DFT results

formula, symmetry, method, formation enthalpy [eV per atom]
La₁₀Mg₄Sn₅O₃₀, #2, DFT-r2SCAN, -2.93